| Crystal | Symmetry | Case | Method | Result |
|---|---|---|---|---|
| ilmenite-type SnZnO3 | - | [0001] axis strained uniaxially by -1% | DFT (LDA) | m_h* (harmonic average over directions) 2.123 mₑ |
| SrNiIn | Pnma | on the lattice of SrPtIn | DFT-PBEsol | average DOS within approximately ±0.4 eV of the Fermi level 0.684 states/eV per atom |